Computed values

Calculations on a (100)-oriented surface of ZnCd2S3 (C2, #5) (6.0 Å film) with r2SCAN meta-GGA yield a surface energy γ of 0.51 J m-2.
With DFT (PBEsol), we obtain for a (001)-oriented surface of γ′-AlCu3 (13.7 Å film) (remark: doubtful: it includes the strain energy of another functional's geometry) a surface energy γ of 1.49 J m-2.
With r2SCAN meta-GGA, we obtain for a (100)-oriented surface of ZnMgSr4N4 (Cmmm, #65) (5.4 Å film) a surface energy γ of 0.54 J m-2.
Calculations on a (110)-oriented surface of Heusler SnMnNi2 (8.4 Å film) with r2SCAN+rVV10 (remark: doubtful: it includes the strain energy of another functional's geometry) yield a surface energy γ of 1.57 J m-2.
Calculations on a (11-20)-oriented surface of wurtzite AlSb (6.5 Å film) with DFT (PBEsol) yield a surface energy γ of 0.60 J m-2.
Calculations on a (11-20)-oriented surface of AuScGe (P63mc, #186) (6.5 Å film) with r2SCAN meta-GGA (remark: doubtful: it includes the strain energy of another functional's geometry) yield a surface energy γ of 1.45 J m-2.
Calculations on a (11-20)-oriented surface of NbTaN2 (P-6m2, #187) (8.8 Å film) with r2SCAN meta-GGA (remark: doubtful: it includes the strain energy of another functional's geometry) yield a surface energy γ of 3.34 J m-2.
With MACE-MPA-0 (machine-learned potential), we obtain for a (100)-oriented surface of CuNaO2 (C2/m, #12) (11.5 Å film) a surface energy γ of 0.25 J m-2.